Computed values

Within DFT (LDA), the (110) surface plane of zinc-blende SiGe (slab thickness 7.9 Å, H-passivated) is found to have an electron affinity of 3.16 eV.
When SnO (P4/nmm) is measured, the electron affinity is 3.8 eV (printed film about 4 nm thick, UPS). A free-standing 2D crystal of stannous oxide (Pmn21) (3 layers thick) was studied in HSE06@PBE, where its electron affinity equals 3.12 eV.